Simulation summary

| compound | space group | case | functional | remark | net moment [μB per atom] | observed |
|---|---|---|---|---|---|---|
| Mn-Os compound Mn<sub>5</sub>Os | Cmmm, #65 | - | DFT-LDA | doubtful: the run may have ended in a false, metastable or unconverged electronic or spin state | 0.00 | - |
| Co-Fe-Pt compound CoFePt<sub>2</sub> | I-4m2, #119 | - | PBEsol+SOC | not the ground state | 0.36 | - |
| MoRu | Pm-3m | - | v2-sregTM | doubtful | 0.49 | - |
| Ti-Ru-Ni-Al compound TiRuNiAl | F-43m, #216 | using the HfRuNiAl cell parameters | GGA-PBEsol | - | 0.00 | - |
| Ti-Au compound TiAu<sub>5</sub> | Cmmm, #65 | 15 GPa | r²SCAN | - | 0.16 | - |
| Mo-Cu compound MoCu<sub>3</sub> | Pm-3m, #221 | using the MoZn<sub>3</sub> cell parameters | WC | - | 0.40 | - |
| Co-Rh-Zn compound CoRh<sub>2</sub>Zn | Cmmm, #65 | using the IrRh<sub>2</sub>Zn cell parameters | GGA-PBEsol | - | 0.48 | - |
| barium calcium iron sulfide Ba<sub>3</sub>CaFe<sub>2</sub>S<sub>9</sub> | P3m1, #156 | - | GGA-PBEsol | not the ground state | 0.00 | - |
| Co-Pd-Cu-In compound CoPdCu<sub>2</sub>In | P3m1, #156 | using the CoPdAu<sub>2</sub>In cell parameters | GGA-PBEsol | - | 0.40 | - |
| Mn-Ga compound MnGa | Cmcm, #63 | +3.6% [100]/[010] shear strain | HSE | - | 1.92 | - |
| GdAgO | P4/nmm | - | DFT-LDA | - | 2.32 | - |
| TmLa2O4I | P4/mmm | - | HSE | - | 0.25 | - |
| Co-Cu compound Co<sub>3</sub>Cu | P4/mmm, #123 | - | HSE | doubtful: the run may have ended in a false, metastable or unconverged electronic or spin state | 1.45 | - |
| hafnium vanadium carbide HfV<sub>2</sub>C | Cmmm, #65 | using the HfTi<sub>2</sub>C cell parameters | r²SCAN | - | 0.19 | - |
| dysprosium nickel telluride Dy<sub>2</sub>Ni<sub>2</sub>Te | P-6m2, #187 | - | r²SCAN | - | 1.97 | - |
| Cu3Au-type Ni<sub>3</sub>Mn | - | under uniaxial strain of +2% in the [110] direction, other dimensions fixed | r²SCAN | - | 1.40 | unstrained Ni3Mn (Cu3Au type (L1_2), Pm-3m): saturation moment per atom = 1.02 μB |
| cobalt | Pm-3n, #223 | - | AM05 | - | 1.71 | Co (hexagonal): saturation moment per atom = 1.715 μB (saturation moment at 0 K) |
| L12-ordered CoNi<sub>3</sub> | - | - | WC | - | 0.91 | CoNi3 (Fm-3m): saturation moment per atom = 0.9 μB (extrapolated to 0 K and infinite field, magnetic induction) |
| L12 Co<sub>3</sub>Ti | Pm-3m, #221 | - | r²SCAN | doubtful | 0.69 | - |
| HfVF6 | Fm-3m | on the lattice of HfNbF6 | r²SCAN | - | 0.38 | - |
| cadmium iron copper oxide Cd<sub>3</sub>FeCu<sub>2</sub>O<sub>6</sub> | C2/m, #12 | - | HSE | - | 0.50 | - |
| magnesium vanadium oxide MgVO<sub>3</sub> | Cmcm, #63 | -0.8% isotropic strain within the (100) plane | r²SCAN | - | 0.20 | - |
| platinum nickel oxide PtNi<sub>3</sub>O<sub>6</sub> | R3, #146 | +2% isotropic strain within the (0001) plane | LDA+U | - | 0.00 | - |
| Fr2MnI2Cl4 | I4/mmm | - | HSE | - | 0.33 | - |
| Mn-Pt compound MnPt<sub>4</sub> | I4/m, #87 | - | WC | not the ground state | 0.85 | - |
| SrPbFeBiO6 | F-43m | on the lattice of SrPbFeNbO6 | HSE | - | 0.50 | - |
| NaRuF₆ | #148 | +1% isotropic strain within the (0001) plane | r2SCANh | - | 0.38 | - |
| indium titanium aluminum antimonide InTiAl<sub>2</sub>Sb<sub>4</sub> | I-4, #82 | - | r2SCAN+SOC | - | 0.13 | - |
| SrVF6 | R-3m | - | revPBE0 | - | 0.12 | - |
| Ti-Fe-Co-Al compound Ti<sub>2</sub>FeCoAl<sub>8</sub> | I4/mmm, #139 | - | AM05 | - | 0.07 | - |
| MnO | F-43m | - | GGA-PBEsol | - | 2.44 | - |
| Mn2Ge | P63/mmc | +4.5% shear strain between [0001] and [11-20] | HISS | - | 2.95 | - |